DFT results

When the (111) face of B2 MgAu is calculated with r2SCAN, the E_surf is 1.06 J m-2.
When the (011) face of Yb3SiO in Pnma is calculated with r2SCAN+rVV10, the E_surf is 1.36 J m-2.
We ran r2SCAN+rVV10 on the (01-18) face of ZnAlAsSe in R3m and found that its E_surf is 0.78 J m-2.
We ran PBE on the (105) face of Ce2Os in I4/mmm (remark: perhaps lowered by a distortion) and found that its E_surf is 0.84 J m-2.